Simulation summary

Calculations on an In atom (bonded to 6 O; 2.57 Å from the defect) at interstitial H (charge +1; as a hydroxyl; nearest metals In at 2.6 Å, In at 2.6 Å, Zn at 2.8 Å, Ga at 3.0 Å and Ga at 3.0 Å) in low-density a-InGaZnO<sub>4</sub> (ρ = 5.53 g/cm³) with HSE06 on r2SCAN geometries (remark: such values missed their lab check, which had only other elements; a learned potential made the glass) yield a quadrupole coupling C_Q of ¹¹⁵In of -113 MHz.